First-principles data

At the HSE06 hybrid DFT level, WMo3Te8 in No. 187 shows a calculated lowest direct bandgap of 1.289 eV.

At the GW (G0W0 from LDA) level, Li2SnN2 in No. 164 (+1.5% uniaxial strain parallel to [0001]) shows a calculated lowest direct bandgap of 3.235 eV.

According to r²SCANh, Pb2OS in P-4m2 has a calculated lowest direct bandgap of 1.333 eV.

According to HSEsol, Cu2BrI in No. 26 has a calculated lowest direct bandgap of 2.219 eV.

According to GGA-PBEsol, Sr2OI2 in Cmmm (on the lattice of Ba2OI2) has a calculated lowest direct bandgap of 2.104 eV.

According to GLLB-SC, InGaSe2 in No. 187 ((0001) in-plane biaxial strain of -0.8%) has a calculated lowest direct bandgap of 1.464 eV.

At the DFT-LDA level, willemite-II trisilicon tetranitride ((001) in-plane biaxial strain of -1%) shows a calculated lowest direct bandgap of 4.098 eV. Experimentally, unstrained Si3N4 (c (cubic), Fd-3m) has a band gap of 4.8 eV.

According to DFT-LDA, Pb2BiTaO6 in No. 225 has a calculated lowest direct bandgap of 0.728 eV.

According to HSE06@PBE, In2GaAl2P5 in No. 8 has a calculated lowest direct bandgap of 2.214 eV.

According to HSE06@PBE, Sr6CN2Te in No. 123 (pressure: 4 GPa) has a calculated lowest direct bandgap of 0.784 eV.

At the PBE0@PBE level, Pb2CdI6 in No. 156 shows a calculated lowest direct bandgap of 3.496 eV.

According to PBE0, Sr2ZrSnO6 in No. 38 has a calculated lowest direct bandgap of 5.521 eV.

At the GGA-PBE level, Y2In2AlN5 in No. 166 shows a calculated lowest direct bandgap of 1.650 eV.

At the HSE06@PBE level, Zn4Te3S in No. 8 shows a calculated lowest direct bandgap of 1.466 eV.

At the GGA-PBE level, KLiH2Te2 in No. 6 shows a calculated lowest direct bandgap of 2.305 eV.

According to HSE06@PBE, Mo2S3Se in No. 164 ((0001) in-plane biaxial strain of +1%) has a calculated lowest direct bandgap of 2.076 eV.